Calculated properties

PET-MAD-S 1.6 (machine-learned potential) predicts that InAg7 [Fm-3m] has a lowest zone-centre optic mode frequency (negative when imaginary) of 65.39 cm-1. PBEsol predicts that Al5N2As2Sb [R3m] has a lowest zone-centre optic mode frequency (negative when imaginary) of 33.43 cm-1.